Calculated properties

PBEsol + non-self-consistent spin-orbit coupling on rescaled r²SCAN geometries predicts that a free-standing 1.79 nm thick (110) film of W (Im-3m) (8 atomic layers) has a g(EF), electronic density of states per atom at the Fermi level of 0.580 states/(eV atom).
r²SCAN on PBEsol geometries predicts that Si randomly substituted for Co in cobalt monosilicide (#198) (Co-site fraction 12%, overall site fraction 6.2/100) (remark: not fully relaxed) has a g(EF), electronic density of states per atom at the Fermi level of 0.42 states/(eV atom).
DFT-PBEsol gives randomly placed interstitial O atoms in NiAl (Pm-3m) (11.8 per 100 lattice sites) a g(EF), electronic density of states per atom at the Fermi level of 0.37 states/(eV atom).
LDA on PBEsol geometries gives randomly located oxygen interstitial defects (O_i) in cobalt disilicide (#225) (concentration of 2.9 per 100 host sites) a g(EF), electronic density of states per atom at the Fermi level of 0.30 states/(eV atom).
DFT-PBEsol predicts that randomly placed interstitial O atoms in WSi2 (I4/mmm) (12.2 per 100 lattice sites) has a g(EF), electronic density of states per atom at the Fermi level of 0.17 states/(eV atom).
LDA on PBEsol geometries predicts that O randomly substituted for N in hafnium mononitride (#225) (N-site fraction 12%, overall site fraction 5.8/100) has a g(EF), electronic density of states per atom at the Fermi level of 0.30 states/(eV atom).
DFT (r2SCAN) predicts that a free-standing 1.24 nm thick (111) film of NiSi2 (Fm-3m) (12 atomic layers, both faces Si-terminated and cut 0.78 Å above the next Ni layer, with 8 F atoms/nm² adsorbed in an ordered layer on the top face) has a DOS at EF per conductor atom of 0.221 states/(eV atom).
LDA on PBEsol geometries gives randomly located oxygen interstitial defects (O_i) in Mo3Al (#223) (concentration of 6.2 per 100 host sites) a g(EF), electronic density of states per atom at the Fermi level of 0.50 states/(eV atom).
LDA on PBEsol geometries predicts that non-crystalline Ru45Ta30C25 (structure obtained by quenching the liquid) (remark: a learned potential made the glass) has an electronic DOS N(εF) per atom of 0.59 states/(eV atom).
DFT-PBEsol gives random vacancies on the Ru sublattice of ruthenium monoaluminide (#221) (Ru-site fraction 6%, overall site fraction 2.8/100) a g(EF), electronic density of states per atom at the Fermi level of 0.79 states/(eV atom).
r²SCAN on rescaled PBEsol geometries gives a free-standing wire, 0.93 nm across and running along [110], of cobalt monoaluminide (#221) (24 atoms/cell, cell formula Al12Co12) a g(EF), electronic density of states per atom at the Fermi level of 0.588 states/(eV atom).
LDA on PBEsol geometries gives disorder due to antisite defects in niobium trialuminide (#139) (tetragonal D022, degree of long-range order 0.89 on a scale from 0 for random to 1 for ordered) a g(EF), electronic density of states per atom at the Fermi level of 0.28 states/(eV atom) and an energy per atom relative to the perfect crystal of 0.093 eV/atom.
PBEsol on rescaled r²SCAN geometries gives a substrate-free layer, 0.99 nm thick, parallel to the (110) plane of copper dialuminide (#140) (9-layer slab, Al-terminated on both sides, outermost Al–Al interlayer spacing 1.35 Å before relaxation, ordered O adlayer on the top surface at 4.9 atoms/nm²) a DOS at EF per conductor atom of 0.387 states/(eV atom).
DFT (r2SCAN) gives a free-standing wire, 0.47 nm across and running along [010], of iridium monosilicide (#62) (4 atoms/cell, cell formula Ir2Si2) a g(EF), electronic density of states per atom at the Fermi level of 0.357 states/(eV atom).
r²SCAN on PBEsol geometries predicts that randomly located nitrogen interstitial defects (N_i) in titanium disilicide (#70) (concentration of 2.9 per 100 host sites) has a g(EF), electronic density of states per atom at the Fermi level of 0.32 states/(eV atom).
LDA on PBEsol geometries predicts that randomly placed Cl atoms on C sites in TaC (Fm-3m) (12.0 per 100 lattice sites, or 24% of the C sites) (remark: the lattice partly rebuilt itself on relaxing; a cell changed shape, which a film might not allow; not fully relaxed) has a g(EF), electronic density of states per atom at the Fermi level of 0.37 states/(eV atom).
DFT-PBEsol predicts that non-crystalline Ir65B35 (structure obtained by quenching the liquid) (remark: a learned potential made the glass) has an electronic DOS N(εF) per atom of 0.64 states/(eV atom).
PBEsol + non-self-consistent spin-orbit coupling on rescaled r²SCAN geometries predicts that a substrate-free layer, 3.03 nm thick, parallel to the (111) plane of IrAl (#221) (atomic layers: 35, termination: Al on both faces) has a g(EF), electronic density of states per atom at the Fermi level of 0.187 states/(eV atom).
DFT (r2SCAN) gives a substrate-free layer, 2.98 nm thick, parallel to the (0001) plane of tungsten monocarbide (#187) (atomic layers: 21, termination: W on both faces) a g(EF), electronic density of states per atom at the Fermi level of 0.158 states/(eV atom).
DFT-PBEsol gives Pt randomly substituted for Al in PtAl (#198) (Al-site fraction 12%, overall site fraction 6.2/100) a g(EF), electronic density of states per atom at the Fermi level of 0.35 states/(eV atom).
DFT-PBEsol gives H randomly substituted for N in ditungsten nitride (#141) (N-site fraction 36%, overall site fraction 12.0/100) a g(EF), electronic density of states per atom at the Fermi level of 0.43 states/(eV atom).
RPBE on rescaled r²SCAN geometries gives a substrate-free layer, 1.87 nm thick, parallel to the (110) plane of tantalum metal (#229) (number of atomic layers N = 8) a g(EF), electronic density of states per atom at the Fermi level of 1.34 states/(eV atom).
LDA on PBEsol geometries predicts that randomly located hydrogen interstitial defects (H_i) in molybdenum (#229) (concentration of 3.0 per 100 host sites) has a g(EF), electronic density of states per atom at the Fermi level of 0.58 states/(eV atom).
DFT-PBEsol gives a substrate-free layer, 3.05 nm thick, parallel to the (110) plane of platinum (#225) (number of atomic layers N = 22) a g(EF), electronic density of states per atom at the Fermi level of 2.05 states/(eV atom).